formula & space group & case & functional & calculated gap between the highest occupied and lowest unoccupied levels [eV] \\
\hline
kesterite Cu2ZnSnSe4 & - & arsenic replacing tin (As_{Sn}), 1 in every 5 substituted & PBEsol & 0.000 \\
Cd5Se3Te2 & I-4m2 & indium replacing cadmium (In_{Cd}) (site 3 of 3), 1 in every 15 substituted & LDA & 0.000 \\